Calculated properties

With r2SCAN, we obtain for orthorhombic yttrium dioxycarbonate [#63] a calculated band gap of 4.8 eV.
Calculations on NaRhTe2 [P-3m1] with r2SCAN+rVV10 yield a volume of 25 Å3/atom.
With BEEF-vdW, on RPBE's structures, we obtain for the (01-12) surface of Zr3N2 [R-3c] a BEEF-vdW oxygen adsorption energy E_ads of -3.05 eV.
With r2SCAN, we obtain for a (001)-oriented orthorhombic Rb₁₆Hg₇ZnF₃₂ surface [#47] a surface energy γ of 0.2 J m⁻².
Calculations on a (310)-oriented monoclinic Zr₆As₂O surface [#12] with r2SCAN yield a surface energy γ of 1.5 J m⁻².
Calculations on triclinic AgSi₂₃O₄₈ [#1] with HSE06 yield a calculated minimum direct band gap of 2.22 eV.
With r2SCAN, we obtain for orthorhombic K₂Hf₂O₅ [#52] a shear modulus of elasticity of 47 GPa and a Young's modulus E of 122 GPa.
Calculations on a (102̄)-oriented monoclinic disilver dimolybdate surface [#14] with r2SCAN yield an ionization potential (IP) of 7.1 eV.
Calculations on triclinic Y₁₆Bi₁₅CoO₄₈ [#1] with r2SCAN yield a theoretical density of 6.98 g/cc and an energy of cohesion of 5.53 eV per atom.
With r2SCAN, we obtain for interstitial C (Cᵢ) in tetragonal dinickel nitride [#123] a single-atom carbon binding energy in the host of -2.07 eV, a lattice volume expansion due to a single carbon interstitial of 6.0 Å^3 and a net spin moment change of the simulation cell after inserting one carbon atom of 0.00 μB.
Calculations on interstitial O in PtSi64 [R-3m] with r2SCAN yield a lattice volume expansion due to a single oxygen interstitial of 11.6 Å^3 and a net spin moment change of the simulation cell after inserting one oxygen atom of 0.00 μB.
Calculations on LiNbO3-type magnesium metastannate with HSE06 yield a calculated minimum direct band gap of 4.26 eV.
With RPA on RPBE's orbitals, for r2SCAN's lowest face, we obtain for Li2CeP2 [P-3m1] a RPA surface energy of 0.53 J m⁻².
With RPA, on RPBE's structures, we obtain for a (010)-oriented orthorhombic LaNi surface [#63] a RPA adsorption energy of OH of -1.90 eV.
Calculations on a (010)-oriented monoclinic Ag₂ZnSnTeS₃ surface [#8] with the study of adsorption in HSE06 (starting from r2SCAN+rVV10's structures) yield a CO adsorption energy (HSE06) of -0.24 eV.
With r2SCAN, we obtain for rhombohedral Sc₄Pd₃In [#166] a volume of 19 Å3/atom.
Calculations on a (123̄2)-oriented rhombohedral Dy₂Fe₁₄Al₃ surface [#166] with r2SCAN yield a surface energy γ of 1.9 J m⁻².
With r2SCAN+rVV10, we obtain for monoclinic Pt₅B₂ [#15] a volume of 13 Å3/atom.
With r2SCAN0, we obtain for rhombohedral Pd₈Pt₇WF₄₈ [#148] (remark: the magnetic order is undecided) a magnetization M of 0.2 μB/atom.
Calculations on a (041)-oriented orthorhombic Rh₅Si₃ surface [#55] with r2SCAN yield a r²SCAN adsorption energy E_ads of molecularly adsorbed H₂O of -0.65 eV.
Calculations on cubic Al₈As₇N [#216] with r2SCANh yield a calculated band gap of 0.5 eV.
Calculations on trigonal Ta₁₀Al₆B [#162] with r2SCAN yield an E_f of -0.4 eV per atom.
Calculations on the (114) surface of BaCu9Ge4 [I4/mcm] with r2SCAN yield a surface energy γ of 1.1 J m⁻².
With r2SCAN, we obtain for ScGaO3 [C2/m] a high-frequency dielectric constant ε∞ (r2SCAN) of 3.85.
Calculations on a (101)-oriented tetragonal Hf₂Ti₃Si₄ surface [#92] with r2SCAN yield a surface energy γ of 2.2 J m⁻².
With r2SCAN+rVV10, we obtain for Nb3O2Te4 [C2/m] (remark: the magnetic order is undecided) a magnetization M of 0.0 μB/atom.
Calculations on orthorhombic Rb₂LiAsO₄ [#36] with r2SCAN yield a magnetization M of 0.0 μB/atom.
Calculations on orthorhombic sodium metagallate [#33] with HSE06 yield a calculated band gap of 4.7 eV.
With r2SCAN+rVV10, we obtain for a (101̄1)-oriented trigonal SrCd₂Sb₂ surface [#164] an ionization potential (IP) of 4.0 eV.
Calculations on rock-salt calcium monosulfide [#225] with HSE06 yield a calculated minimum direct band gap of 4.30 eV. In the lab, CaS (Fm-3m) shows a smallest direct gap of 5.34 eV (NaCl structure, 2 K, at X).
Calculations on interstitial Ga (Gaᵢ) in monoclinic Zn₂HfO₄ [#12] with the study of a defect (r2SCAN, against HSE06's band edges) yield a defect formation energy (DFE) with EF at the center of the band gap, under defect-favoring growth conditions of 0.14 eV and a formation energy of the interstitial with the Fermi level at midgap, referenced to the pure element of -0.35 eV.
With HSE06+D3, we obtain for tetragonal Li₂SnSiS₄ [#121] a magnetization M of 0.0 μB/atom.